one Pt atom on free-standing monolayer 1T-TiS2 with one S vacancy in the upper face, where it lands from below
functional: r2SCAN+rVV10
remark: the spin state depends on the k-mesh
Hirshfeld moment on Pt: 0.00 Bohr magnetons
total magnetic moment: 1.03 Bohr magnetons